Calculated properties

When the Rh2Si-terminated MnP-type RhSi(101) / 7.7 Cl atoms per nm² / Rh2Si-terminated MnP-type RhSi(101) junction (layers from bottom to top, close-packed rows in parallel, the two leads related by a twin) is calculated with DFT-r2SCAN (remark: an idealized interface), the Bader charge transfer per unit area, Cl (positive when the Cl donates electrons) is -4.7 e/nm².

When the Si-terminated fluorite CoSi2(111) / 8.2 Cl atoms per nm² / Si-terminated fluorite CoSi2(111) junction (listed from the bottom up, close-packed rows parallel, the two leads aligned) is calculated with DFT-r2SCAN (remark: an idealized interface; a lower structure may exist), the Bader charge transfer per unit area, Cl (positive when the Cl donates electrons) is -6.1 e/nm².